DFT results

crystal, symmetry, theory, bulk modulus K [GPa]
In2GaB3N3P3, P31m, GGA-PBE, 134
In6P2As3Sb, Cm, PET-MAD-S 1.6 (machine-learned potential), 57